β-Si3N4(0001) with 6.0 NH2 and 6.0 NH per nm², etch step (*N)2(*NH)SiH + H2O(g) → (*N)2(*NH)Si(OH) + H2(g) (H2O replacing H), 1.50 nm² cell by HSE06-D3(BJ)//r²SCAN+rVV10 with a CCSD(T) cluster correction (remark: not checked against measurements) => adsorption energy before reaction (negative if bound) -0.56 eV, reaction energy (from the separated reactants to the separated products) -1.30 eV, reaction energy (from the separated reactants to the adsorbed products, before desorption) -1.38 eV, desorption energy of the gaseous product 0.08 eV
InGaZnO4 in P2/m, Br migration by the interstitial mechanism, with its cations ordered, path: the lowest for long-range travel along one line, charge +1 by HSE06 (remark: not checked against measurements) => migration barrier 1.21 eV
gaseous ZrEtCl2⁻, rearranged, anion of: dichloro(ethyl)zirconium by ωB97M-V//ωB97X-D3(BJ) (remark: a ground state's spin is unsure) => ground-state spin multiplicity 1
surface reaction MoOCl4* + B* ⟶ MoOCl3* + BCl* on the Mo(110) slab by RPBE//rev-vdW-DF2 (remark: the barrier may be far too high, as the path may not begin at the reactant's lowest pose) => activation barrier from the separately adsorbed reactants 0.68 eV
interstitial C at the coincidence interface of Si-terminated NiSi2(111) with Ti-terminated TiN(111), A = 0.88 nm² per solute, coincidence lattice of 7:12 surface meshes, azimuthal rotation 10.9°, TiN strained by -2.8% and -2.8% by PBEsol (remark: not checked against measurements; an idealized interface, with no sites tried inside the TiN) => segregation energy from an interstitial site in bulk NiSi2 (negative if bound) (most stable site) -2.25 eV
clean Ge(001)-2×1 terminated by a monolayer of Si, reaction Si2H6(g) → Si2H5* + H* (dissociative adsorption) at the two atoms of one dimer (bare Si and bare Si), 2.56 nm² supercell by RPBE//r²SCAN+rVV10 (remark: not checked against measurements) => adsorption energy before reaction (negative if bound) 0.18 eV, reaction energy (from the separated reactants to the product) -1.52 eV
dicobalt hexacarbonyl tert-butylacetylene adsorbed on bare α-quartz SiO2(0001), closed by siloxane bridges, not dissociated, surface concentration 0.70E14 cm-2 by r²SCAN+rVV10 => net Bader charge on the adsorbate 0.00 e, vacuum level shift on adsorption 0.24 eV
3C-SiC in F-43m, Mo_{Si} defect, neutral defect with 2 unpaired electrons by r²SCAN + T-matrix and Boltzmann transport (remark: this method missed its lab check; leaves out scattering by the defect's spin or reorientation; may not be converged in the phonon mesh) => threshold defect concentration (lowering the lattice thermal conductivity at 300 K by 10%) 2.1e+18 cm⁻³, threshold defect concentration (lowering the lattice thermal conductivity at 300 K by 50%) 6.6e+19 cm⁻³
OH-terminated amorphous Al2O3 (7.2 OH nm⁻²), reaction [C5H7O2]* + Mo(cht)(CO)3 → [C5H7O2]Mo(cht)(CO)2* + CO (Mo(cht)(CO)3 = tricarbonyl(cycloheptatriene)molybdenum) at a full inhibitor layer of acetylacetone (enol) (bound by Hacac + OH* → C5H7O2* + H2O; 3.6 per nm²), 1.11 nm² supercell, gas pressure 10 Pa by transition-state theory on ωB97M-V//r²SCAN+rVV10 (remark: not checked against measurements; an unconfirmed saddle; one patch of a glass that a learned potential made; the separated products may be too high; the slab has a lower form; with estimated vibrations) => log10 of the net rate per site in s⁻¹, ignoring competing reactions (150 °C) -13.3, log10 of the net rate per site in s⁻¹, ignoring competing reactions (250 °C) -11.1, log10 of the net rate per site in s⁻¹, ignoring competing reactions (350 °C) -9.7
rutile GeO2 in P4_2/mnm, (H_{i}–Va_{Ge}) defect complex, charge -3, atom: O with 2 Ge at 1.76 Å, 2.0 Å from the defect by r2SCAN => Bader charge of O (ground state) -1.27 e, change in the Bader charge of O (from the perfect crystal) 0.02 e
the reaction cyclo[C(CH(CH3)2)CHCHC(CH3)(O)CHCH]* → cyclo[C(CH(CH3)2)CHCC(CH3)(O)CHCH]* + H* on Ru(10-15) by optB88-vdW//rev-vdW-DF2 (remark: not checked against measurements) => reaction energy (each species adsorbed separately) -0.02 eV
gas-phase reaction TiCp2Cl2 + H2 → TiCpHCl2 + CpH by CCSD(T)//PBE0-D3(BJ) (remark: not checked against measurements) => reaction enthalpy at 298 K 125.5 kJ/mol
gas-phase dissociative electron attachment e⁻ + iPrCpH → C7H9 (SMILES C[CH]C1=CC=CC1) + CH3⁻, parent molecule: 1-isopropylcyclopentadiene by B2GP-PLYP-D3(BJ)//ωB97X-D3(BJ) (remark: not checked against measurements; spin-contaminated) => thermochemical threshold energy at 0 K 2.91 eV
the gas-phase dissociative ionization e⁻ + C6F14 → CF3CFCF2CF2CF2CF3⁺ (rearranged) + F + 2 e⁻, parent molecule: perfluorohexane by PBE0-D3(BJ)//ωB97X-D3(BJ) => thermochemical threshold energy at 0 K 14.16 eV
pristine C54 TiSi2(001), Cl atom (bonded to Al, and to Ti of the surface) of intact adsorbed AlMe2Cl, 0.64 nm⁻² coverage by r²SCAN ΔSCF on r²SCAN+rVV10 geometries (remark: its lab check passed, but had no case like this; the thin slab distorts; the surface is metastable, as it has a lower form; at best metastable, as a reacted form is lower) => core-level Cl 2p3/2 binding energy (from the Fermi level, calibrated to one measured line) 199.44 eV
scission of surface-bound CH3N(C)CH2 into surface-bound CH3NC and CH2 on the Al/Co termination of CoAl(110) by harmonic transition-state theory on r²SCAN+rVV10//rev-vdW-DF2 (remark: the same calculation in rev-vdW-DF2 missed its lab check on barriers; the energy of spin polarization is rev-vdW-DF2's; the program warned about an electronic state; the slab's lower magnetic state isn't used) => log10 of the forward rate constant in s⁻¹ (200 °C) 3.9, log10 of the forward rate constant in s⁻¹ (300 °C) 5.6, log10 of the forward rate constant in s⁻¹ (400 °C) 6.7, log10 of the backward rate constant in s⁻¹ (300 °C, per site at unit coverages) -1.4